Ir₉Si₅ in P3̄m1, no. 164 by linear response in r2SCAN => electron-phonon coupling λ 0.53
LiMo4N5 in R3m by linear response in r2SCAN => electron-phonon coupling λ 1.20
InGaPb₂ in P2/c, no. 13 by linear response in PBEsol => electron-phonon coupling λ 1.24
Nb₂V₂C₃ in C2/m, no. 12 by linear response in r2SCAN => electron-phonon coupling λ 0.44